r²SCAN gives Sr-doped monoclinic Hf0.5Zr0.5O2 (P21/c) with 3.12% of cation sites doped, charge-compensating O vacancies on 1.56% of O sites and uncompensated O vacancies on a further 1.56% (no applied stress, one SQS realization with cell contents Zr16Hf15SrO62) (remark: not checked against measurements) an average clamped static dielectric constant of 19.1, an average high-frequency dielectric constant ε_∞ of 4.86, a lowest principal low-frequency permittivity at constant strain, electronic plus ionic of 15.8, an intermediate principal static dielectric constant at constant strain of 20.1 and a largest principal static dielectric constant at fixed strain of 21.5.
LDA predicts that Ruddlesden-Popper Sr4Ti3O10 with 2 Pb for Sr in 2 formula units (lowest arrangement found, stress-free, space group P-1, the ideal Ruddlesden-Popper cell's axes a ≤ b, single domain at 0 K and fixed strain) (remark: the same calculation in r2SCAN+rVV10 missed its lab check; functionals disagree on whether it's polar) has a directionally averaged static relative permittivity ε_r of 135, a static dielectric constant ε_0 in the a direction of 191, a static relative permittivity along the b axis of 138 and a static k value in the c direction of 74.7.
GGA-PBEsol gives perovskite (BaZrO3)_8 containing 1 substitutional Cd at Ba positions (no residual stress, S.G. Pm, a ≤ b ≤ c in the pseudocubic frame, single domain at 0 K under constant strain) (remark: the same calculation in r2SCAN+rVV10 missed its lab check; the cell is polar, so this may be a frozen ferroelectric's response) a directionally averaged static relative permittivity ε_r of 41.7, a static dielectric constant ε_0 in the a direction of 43.9, a static relative permittivity along the b axis of 39.5 and a static k value in the c direction of 41.6.
r2SCAN+rVV10 gives La-doped m-HfO2 (P21/c, 12.5% cation substitution, 3.12% of O sites vacant for charge compensation, dopants filling successive cation planes normal to the polar-phase c axis) (fully relaxed Hf28La4O62 supercell) an average clamped static dielectric constant of 19.4, a lowest principal low-frequency permittivity at constant strain, electronic plus ionic of 16.7, an intermediate principal static dielectric constant at constant strain of 20.2 and a largest principal static dielectric constant at fixed strain of 21.2.
r2SCAN+rVV10 with PBEsol's Born charges and ε∞ gives (Sc + Mo)-doped rutile TiO2 (16-f.u. cell, Ti sites substituted with 2 Sc and 1 Mo) (lowest-energy arrangement found, fully relaxed cell, space group Fmm2, ideal rutile cell axes a ≤ b, monodomain at 0 K, strain held fixed) (remark: this method missed its lab check; the rutile cell can't hold a distortion that may lower it; a very soft mode makes the permittivity uncertain along one axis; functionals disagree over twofold along one direction; functionals give different space groups; the cell is polar, so this may be a frozen ferroelectric's response; undoped rutile TiO2 comes out much too soft) a directionally averaged static relative permittivity ε_r of 360, a static dielectric constant ε_0 in the a direction of 281, a static relative permittivity along the b axis of 281 and a static k value in the c direction of 520.
r2SCAN+rVV10 predicts that orthorhombic Pca2_1 HfO2 with Y and Ge on 12.5% and 6.25% of the cation sites and compensating V_O on 3.12% of the O sites (no applied stress, one SQS realization with cell contents Hf26Y4Ge2O62) has an average clamped static dielectric constant of 22.4, a long-axis (a) static dielectric constant, strain-clamped of 19.0, a constant-strain static dielectric constant, b-axis component of 22.6 and a static dielectric tensor component ε_33 at fixed strain, with 3 along the polar axis c of 25.7.
GGA-PBEsol predicts that rutile TiO2 with 1 Er for Ti and 1 Ta for Ti in 16 formula units (lowest arrangement found, stress-free, space group Cm, the ideal rutile cell's axes a ≤ b, single domain at 0 K and fixed strain) (remark: the same calculation in r2SCAN+rVV10 missed its lab check; the rutile cell can't hold a distortion that may lower it; functionals disagree on how polar it is; undoped rutile TiO2 comes out much too soft) has a directionally averaged static relative permittivity ε_r of 263, a static dielectric constant ε_0 in the a direction of 290, a static relative permittivity along the b axis of 290 and a static k value in the c direction of 209.
LDA gives ZrO2, tetragonal, S.G. P42/nmc, cation sites 3.12% Ga and 3.12% V (no applied stress, one SQS realization with cell contents Zr30GaVO64) (remark: the same calculation in r2SCAN+rVV10 missed its lab check) an average clamped static dielectric constant of 36.3, a lowest principal low-frequency permittivity at constant strain, electronic plus ionic of 23.2, an intermediate principal static dielectric constant at constant strain of 40.0 and a largest principal static dielectric constant at fixed strain of 45.7.
LDA gives P42/nmc-phase Hf0.5Zr0.5O2 whose cation sites are 12.5% Y and whose anion sites are 6.25% F (no applied stress, one SQS realization with cell contents Hf14Zr14Y4O60F4) (remark: the same calculation in r2SCAN+rVV10 missed its lab check; the cell is held, and may deform if free; linear only in small fields; functionals disagree widely) an average clamped static dielectric constant of 40.7, a lowest principal low-frequency permittivity at constant strain, electronic plus ionic of 21.1, an intermediate principal static dielectric constant at constant strain of 44.3 and a largest principal static dielectric constant at fixed strain of 56.8.
r2SCAN+rVV10 with PBEsol's Born charges and ε∞ predicts that a (110) superlattice of perovskite SrTiO3 and SrSnO3 (1 and 1 cation planes in turn, stress-free, space group P21, pseudocubic axes a ≤ b, single domain at 0 K and fixed strain) (remark: this method missed its lab check; omits the quantum motion that keeps real SrTiO3 non-polar) has a directionally averaged static relative permittivity ε_r of 27.3, a static permittivity ε_⊥ perpendicular to the layers of 31.9, a static dielectric constant ε_0 in the a direction of 29.3, a static relative permittivity along the b axis of 28.3 and a static k value in the c direction of 24.2.
r²SCAN gives Hf0.5Zr0.5O2:Sr,W (3.12 and 3.12 cat%, respectively) in the monoclinic P21/c phase (no applied stress, one SQS realization with cell contents Hf15Zr15SrWO64) an average clamped static dielectric constant of 19.8, a lowest principal low-frequency permittivity at constant strain, electronic plus ionic of 16.1, an intermediate principal static dielectric constant at constant strain of 20.8 and a largest principal static dielectric constant at fixed strain of 22.6.
GGA-PBEsol gives the Ruddlesden-Popper phase Sr5Ti4O13 with 4 Ca substituted for Sr in a cell of 2 formula units (lowest-energy arrangement found, stress-free, space group C2221, axes of the ideal Ruddlesden-Popper cell with a ≤ b, single domain at 0 K, clamped strain) (remark: the same calculation in r2SCAN+rVV10 missed its lab check; a very soft mode makes the permittivity uncertain along one axis; functionals disagree over twofold along one direction) a directionally averaged static relative permittivity ε_r of 467, a static dielectric constant ε_0 in the a direction of 670, a static relative permittivity along the b axis of 670 and a static k value in the c direction of 53.7.
r²SCAN gives Hf0.5Zr0.5O2:Ca,W (3.12 and 3.12 cat%, respectively) in the monoclinic P21/c phase (no applied stress, one SQS realization with cell contents Hf15Zr15CaWO64) an average clamped static dielectric constant of 19.5, a lowest principal low-frequency permittivity at constant strain, electronic plus ionic of 15.9, an intermediate principal static dielectric constant at constant strain of 20.4 and a largest principal static dielectric constant at fixed strain of 22.1.
r²SCAN gives polar orthorhombic (Pca21) Hf0.5Zr0.5O2 with C on 3.12% of the anion sites and compensating vacancies on 3.12% of the O sites (no applied stress, one SQS realization with cell contents Hf16Zr16C2O60) an average clamped static dielectric constant of 25.0, a long-axis (a) static dielectric constant, strain-clamped of 21.5, a constant-strain static dielectric constant, b-axis component of 26.4 and a static dielectric tensor component ε_33 at fixed strain, with 3 along the polar axis c of 27.3.
r2SCAN+rVV10 with PBEsol's Born charges and ε∞ predicts that perovskite BaZrO3 with 2 Sc for Zr and 1 O vacancy in 8 formula units (lowest arrangement found, stress-free, space group P4/mmm, pseudocubic axes a ≤ b ≤ c, single domain at 0 K and fixed strain) (remark: this method missed its lab check; functionals disagree on whether it's polar; its symmetry isn't settled) has a directionally averaged static relative permittivity ε_r of 41.2, a static dielectric constant ε_0 in the a direction of 40.4, a static relative permittivity along the b axis of 40.4 and a static k value in the c direction of 42.9.
LDA gives tetragonal (P42/nmc) ZrO2 with Nd on 6.25% of the cation sites and compensating vacancies on 1.56% of the O sites (clamped to the polar phase's (001) plane at 0% biaxial strain, in its own lowest orientation, one quasi-random Zr30Nd2O63 cell) (remark: the same calculation in r2SCAN+rVV10 missed its lab check) an average clamped static dielectric constant of 40.8, an ε_⊥ at constant strain (4-fold axis in-plane) of 47.4, a lowest principal low-frequency permittivity at constant strain, electronic plus ionic of 22.4, an intermediate principal static dielectric constant at constant strain of 43.9 and a largest principal static dielectric constant at fixed strain of 56.1.
GGA-PBEsol predicts that polar orthorhombic (Pca21) Hf0.5Zr0.5O2 with Sc on 6.25% of the cation sites and H on 3.12% of the anion sites (stress-free, one quasi-random Hf15Zr15Sc2O62H2 cell) has an average clamped static dielectric constant of 23.7, a long-axis (a) static dielectric constant, strain-clamped of 20.8, a constant-strain static dielectric constant, b-axis component of 25.5 and a static dielectric tensor component ε_33 at fixed strain, with 3 along the polar axis c of 24.9.
LDA gives Nd/Al co-doped BaTiO3 perovskite (3 Nd replacing Ba and 3 Al replacing Ti per 8 f.u.) (single stress-free SQS, space group P1, pseudocubic axes a ≤ b ≤ c, single-domain response at 0 K and constant strain) (remark: the same calculation in r2SCAN+rVV10 missed its lab check; functionals disagree over twofold along one direction; the cell is polar, so this may be a frozen ferroelectric's response) a directionally averaged static relative permittivity ε_r of 104, a static dielectric constant ε_0 in the a direction of 53.2, a static relative permittivity along the b axis of 145 and a static k value in the c direction of 113.
LDA predicts that PbTiO3 with the perovskite structure (film, (111) orientation, 0% biaxial strain, space group No. 8 (Cm), pseudocubic axes a ≤ b ≤ c, monodomain, T = 0 K, strain clamped) (remark: the same calculation in r2SCAN+rVV10 missed its lab check; the cell is polar, so this may be a frozen ferroelectric's response) has a directionally averaged static relative permittivity ε_r of 320, a total (electronic + ionic) out-of-plane dielectric constant of 224, a static dielectric constant ε_0 in the a direction of 456, a static relative permittivity along the b axis of 456 and a static k value in the c direction of 48.0.
r2SCAN+rVV10 with PBEsol's Born charges and ε∞ predicts that perovskite SrHfO3 with 4 Sn for Hf in 8 formula units (one quasi-random cell, stress-free, space group P-1, pseudocubic axes a ≤ b ≤ c, single domain at 0 K and fixed strain) (remark: this method missed its lab check) has a directionally averaged static relative permittivity ε_r of 20.4, a static dielectric constant ε_0 in the a direction of 20.7, a static relative permittivity along the b axis of 20.5 and a static k value in the c direction of 20.2.
LDA gives HfO2, tetragonal, S.G. P42/nmc, cation sites 3.12% Sr and 3.12% Mo (no applied stress, one SQS realization with cell contents Hf30SrMoO64) (remark: the same calculation in r2SCAN+rVV10 missed its lab check; the cell is held, and may deform if free; linear only in small fields) an average clamped static dielectric constant of 47.5, a lowest principal low-frequency permittivity at constant strain, electronic plus ionic of 21.3, an intermediate principal static dielectric constant at constant strain of 47.1 and a largest principal static dielectric constant at fixed strain of 74.1.
r2SCAN+rVV10 with PBEsol's Born charges and ε∞ predicts that (Zn, H) co-doped anatase TiO2 (1 Zn_Ti + 2 H_i in 16 f.u.) (lowest-energy configuration in the search, zero-stress geometry, symmetry P1, a ≤ b along the parent anatase axes, single-domain crystal at constant strain, 0 K) (remark: this method missed its lab check) has a directionally averaged static relative permittivity ε_r of 48.6, a static dielectric constant ε_0 in the a direction of 58.3, a static relative permittivity along the b axis of 62.0 and a static k value in the c direction of 25.4.